## AlCCrTi [P3m1, No. 156], external pressure of 4 GPa
PBE results
density of states within about 0.4 eV of the Fermi energy: 0.607 states/eV per atom